Computed values

When Hf4CO [P21/c, #14] is calculated with r²SCAN, the interband imaginary permittivity ε″ at 0.5 eV is 43, the interband imaginary permittivity ε″ at 0.75 eV is 31, the interband imaginary permittivity ε″ at 1 eV is 28, the interband imaginary permittivity ε″ at 1.25 eV is 25, the interband imaginary permittivity ε″ at 1.5 eV is 21 and the interband imaginary permittivity ε″ at 2 eV is 13. We ran r2SCAN+rVV10 on Tl3Np3ZrS8 [R-3m] and found that its Np magnetic moment is 3.58 μB and its Zr magnetic moment is 0.08 μB. When ScMgSn2 [I4/mmm, #139] is calculated with r²SCAN, the Drude plasma frequency is 5.26 eV, the Fermi-surface rms average of vF is 6.55 ×10⁵ m/s, the bulk resistivity × electron mean free path is 12.5 ×10⁻¹⁶ Ω m², the lowest plasma frequency ωp is 4.76 eV, the ωp,max is 5.49 eV and the ρλ product along the best axis is 12.1 ×10⁻¹⁶ Ω m². When Sc3Ni8Bi [P3m1, #156] is calculated with r²SCAN, the orbital-resolved DOS at EF for Sc 3d (eV⁻¹ per Sc atom) is 0.41, the orbital-resolved DOS at EF for Ni 3d (eV⁻¹ per Ni atom) is 0.62, the orbital-resolved DOS at EF for Bi 6s (eV⁻¹ per Bi atom) is 0.025 and the orbital-resolved DOS at EF for Bi 6p (eV⁻¹ per Bi atom) is 0.42. We ran r2SCAN+rVV10 on Cs2CrSe2S [C2/c, #15] and found that its 5p orbital population per Cs atom (occupied states) is 6.0, its cesium 5p band centre (filled states only, valence band top at zero) is -8.69 eV, its 3d orbital population per Cr atom (occupied states) is 4.8, its chromium 3d band centre (filled states only, valence band top at zero) is -2.44 eV, its 4p orbital population per Se atom (occupied states) is 4.8 and its selenium 4p band centre (filled states only, valence band top at zero) is -2.35 eV. When SrGdCoO4 [I4mm, #107] is calculated with r2SCAN+U, the E_hull is 18 meV per atom and the theoretical density is 7.20 g/cm^3. When Ir2MnGa [P4/mmm, #123] is calculated with r²SCAN, the Vzz at the Mn nucleus is -1.59 ×10²¹ V/m², the ηQ(Mn) is 0.92, the magnitude of the Mn quadrupole coupling constant is 12.7 MHz, the Mn NQR frequency ν_NQR (highest line) is 3.39 MHz, the Vzz at the Ga nucleus is 2.24 ×10²¹ V/m² and the ηQ(Ga) is 0.61. When CaRu2O6 [Pnma, #62] is calculated with r²SCAN, the hole effective mass along [010] is 2.5 m_0, the hole effective mass along the a axis is 3.3 m_0 and the mh* along c is 8.1 m_0. We ran HSE on zircon-type ytterbium arsenate and found that its calculated smallest direct band-gap energy Eg,dir is 5.05 eV. We ran r²SCAN on La2Rh2Ga [C2/c, #15] and found that its second-order elastic constant C11 is 115 GPa, its second-order elastic constant C12 is 75.6 GPa, its second-order elastic constant C13 is 68.2 GPa, its second-order elastic constant C22 is 112 GPa, its second-order elastic constant C23 is 87.9 GPa and its second-order elastic constant C33 is 122 GPa. When PbZnIn2Br6 [R-3, #148] is calculated with r2SCAN+rVV10, the Vzz at the Pb nucleus is 8.81 ×10²¹ V/m², the ηQ(Pb) is 0.00, the Vzz at the Zn nucleus is 0.157 ×10²¹ V/m², the ηQ(Zn) is 0.00, the magnitude of the Zn quadrupole coupling constant is 0.463 MHz and the Zn NQR frequency ν_NQR (highest line) is 0.139 MHz. We ran r²SCAN on CeCd [P4/mmm, #123] and found that its 5d orbital population per Ce atom (occupied states) is 2.6, its Ce 5d-band center vs. EF (occupied states) is -1.46 eV, its 4f orbital population per Ce atom (occupied states) is 1.2, its Ce 4f-band center vs. EF (occupied states) is -0.50 eV, its 4d orbital population per Cd atom (occupied states) is 9.9 and its Cd 4d-band center vs. EF (occupied states) is -8.92 eV. We ran r2SCAN+rVV10 on Mn3PSe8 [R-3m, #166] and found that its 3d orbital population per Mn atom (occupied states) is 5.4, its manganese 3d band centre (filled states only, valence band top at zero) is -3.45 eV, its 3p orbital population per P atom (occupied states) is 2.9, its 4p orbital population per Se atom (occupied states) is 4.4 and its selenium 4p band centre (filled states only, valence band top at zero) is -3.13 eV. We ran r²SCAN on Li4TiSe4 [I-42m, #121] and found that its average Bader volume of Li is 4.0 Å^3, its average Bader volume of Ti is 10.8 Å^3 and its average Bader volume of Se is 46.2 Å^3. When Ca2OSe [P4/nmm, #129] is calculated with r²SCAN, the electron effective mass m* is 0.46 m_0. When BaEr2Si3O10 [P21/m, #11] is calculated with r²SCAN (remark: 4f levels left out), the E_hull is 0.0 meV per atom and the theoretical density is 5.57 g/cm^3.